DFT results

We ran r²SCAN on the (211) surface of RuO2 [Pa-3] and found that its surface energy γ is 1.74 J/m².